Calculated properties

According to HSE, Na₃Cr₃SnS₈ (R3̄m) has a calculated smallest valence-to-conduction band separation at the same k-point of 2.08 eV and a calculated energy gap including spin-orbit interaction of 2.08 eV.
At the r²SCAN level, SrMgSn(PO4)2 (P-1) shows a m*h,a of 0.94 m_0.
According to r²SCAN, HfFe₆Sn₆ (P6/mmm) (remark: metallic, and in good metals electrons carry most of the heat) has a bulk-to-shear modulus ratio of 1.76, a longitudinal speed of sound of 4.67 km/s, a transverse acoustic velocity of 2.66 km/s, an average sound velocity of 2.95 km/s, a θD of 342 K and a κph,min of 0.84 W/mK.
At the r²SCAN level, Sr₂BiNbO₆ (Pn3̄) shows a dE_g/dP of -21.7 meV/GPa, a calculated band gap volume deformation potential of 3.06 eV, a calculated direct-gap volume deformation potential aV of 3.06 eV and a B of 141 GPa.